First-principles data

Within r²SCAN on r²SCAN+rVV10 geometries, a surface Ir atom (bonded to H and 9 Ir, and to Si of the adsorbate; 0.2 Å above the adsorbate-free surface's top heavy atom; one of 4 alike) beside reacted Si2H6 (split into H2Si2 (on Ir) and 4 × H (on Ir)) on bare Ir(111) (coverage 0.98 per nm²) (remark: other products may be lower) is found to have an Ir Bader charge (ground state) of -0.41 e, a net Bader charge of the core-ionized iridium atom, core-hole charge included of -0.52 e and a CLS_max − CLS_min for Ir 4f7/2 over like atoms (initial state) of 0.17 eV.